Computed values

## ReRuRhGe in F-43m
vdW-DF2 results
remark: without LO-TO splitting
highest optical phonon frequency at Γ: 122 1/cm